Cs₂W₃O₉(TeO₃) [P6₃, #173] by RPBE (remark: it relaxed far from the starting structure) → ε(0) 22